Compound; Symmetry; Theory; Lightness in the CIE L*a*b* color space; CIELAB a*; CIELAB yellow-blue coordinate b*; Chroma (C*_ab)
Zn5Cu2Ni5; C2/m, no. 12; r2SCAN; 79; 2; 5; 5